First-principles data

At the HISS level, rhombohedral Mg1 O3 V1 [#148] (in the ferromagnetic phase) shows a net magnetic moment of 0.20 μB/atom.

According to PBE+U, monoclinic Cr3 Na4 Ni1 O8 [#10] has a net magnetic moment of 0.62 μB/atom.

At the MS2 level, rhombohedral Cr3 Ga1 Rh1 V3 [#146] (same cell size and shape as V3Mo3RhGa) (remark: doubtful) shows a net magnetic moment of 0.36 μB/atom.

According to OFR2, monoclinic Mn1 O8 Rh2 Te1 [#10] has a net magnetic moment of 0.25 μB/atom.

According to DFT-PBEsol, tetragonal Fe7 Pd5 Pt2 [#123] has a net magnetic moment of 1.63 μB/atom.

At the DFT (r2SCAN) level, trigonal Co3 Cu5 Ru4 [#156] shows a net magnetic moment of 0.54 μB/atom.

At the DFT-PBEsol level, cubic Fe7 Hf4 Mn1 Ta4 [#215] shows a net magnetic moment of 0.17 μB/atom.

At the DFT-PBEsol level, AgNi3In [P-1] shows a net magnetic moment of 0.08 μB/atom.

According to HISS, D019 WCo3 (remark: doubtful: the run may have ended in a false, metastable or unconverged electronic or spin state) has a net magnetic moment of 1.64 μB/atom.

At the DFT-PBEsol level, tetragonal Co2 Fe3 Mn3 Ni2 [#99] ((001) biaxial strain, ε = -1.5%) (remark: doubtful) shows a net magnetic moment of 0.72 μB/atom.

According to vdW-DF2, tetragonal Co1 Pt2 Sc1 [#123] has a net magnetic moment of 0.39 μB/atom.

According to DFT-PBEsol, tetragonal Ba2 Fe1 Nb1 O6 [#123] (P4/mmm-ordered, unlike-pair fraction 67%) has a net magnetic moment of 0.43 μB/atom.

According to DFT (LDA), tetragonal Au1 Gd1 O1 Se1 [#129] has a net magnetic moment of 1.75 μB/atom.

At the DFT-PBEsol level, tetragonal Co4 Cu1 [#87] shows a net magnetic moment of 1.28 μB/atom.

At the r²SCAN+rVV10 level, NaCrHfTe4 [Cm] (spins alternating (110) planes) shows a net magnetic moment of 0.00 μB/atom.

According to DFT (r2SCAN), monoclinic Hf1 Ir1 O6 Sr2 [#12] (pressurized to 10 GPa) has a net magnetic moment of 0.10 μB/atom.

According to DFT-PBEsol, tetragonal Np1 S2 [#129] has a net magnetic moment of 1.17 μB/atom.

According to DFT (LDA), trigonal Pt1 S1 Se3 V1 [#156] has a net magnetic moment of 0.20 μB/atom.

According to DFT-PBEsol, Fe7Ni [Pmmm] has a net magnetic moment of 2.14 μB/atom.

At the DFT-PBEsol level, orthorhombic Al5 Fe3 [#65] shows a net magnetic moment of 0.12 μB/atom.

At the AM05 level, cubic Cu1 Ni1 Pd1 Pt1 [#216] shows a net magnetic moment of 0.33 μB/atom.

At the DFT-PBEsol level, tetragonal Co7 W1 [#139] shows a net magnetic moment of 0.89 μB/atom.

According to DFT-PBEsol, tetragonal Co1 Fe1 Pd1 Pt1 [#119] has a net magnetic moment of 1.38 μB/atom.

At the hybrid DFT (HSE06) level, FePt3 [I4/mmm] (+1.5% biaxial strain in the (001) plane, other dimensions held) shows a net magnetic moment of 1.20 μB/atom. As measured, unstrained FePt3 (disordered, Fm-3m) has a saturation moment per atom of 1 μB (disordered by plastic deformation, 24.9 at.% Fe).

At the PBEsol+SOC level, tetragonal Mn1 Na3 O4 [#121] shows a net magnetic moment of 0.25 μB/atom.

At the DFT (r2SCAN) level, BaVCoP2 [I-4m2] (at 1.5 GPa) shows a net magnetic moment of 0.45 μB/atom.

At the LDA+SOC level, cubic Co1 Li1 Mg1 Pb1 [#216] (same cell size and shape as LiMgPtPb) shows a net magnetic moment of 0.09 μB/atom.

At the DFT (r2SCAN) level, tetragonal Cu1 Ni3 Pt4 [#139] shows a net magnetic moment of 0.52 μB/atom.

At the WC level, Ni2SiO4 spinel (-0.5% uniaxial deformation along [111]) shows a net magnetic moment of 0.57 μB/atom.

According to DFT (r2SCAN), monoclinic Al4 Co2 Ni3 Pt3 [#6] (pressurized to 10 GPa) has a net magnetic moment of 0.31 μB/atom.

According to WC, PtNi4 [I4/m] (+2.4% biaxial strain in the (001) plane) has a net magnetic moment of 0.58 μB/atom.

At the DFT (r2SCAN) level, tetragonal Co1 Cu3 Ni4 [#123] shows a net magnetic moment of 0.47 μB/atom.